[r2SCAN on r2SCAN+rVV10 geometries] bare 4H-polytype SiC(11-20), surface Si atom (bonded to 3 C, and to C of the adsorbate; 0.1 Å above the adsorbate-free surface's top heavy atom) beside reacted SiMe3(NMe2) (split into C4H12NSi (on C and Si) and CH3 (on Si)), coverage 0.93 per nm² (remark: other products may be lower): Bader charge on Si in the ground state = 2.76 e, final-state partial charge on Si from Bader analysis, including the charge of the core hole = 1.70 e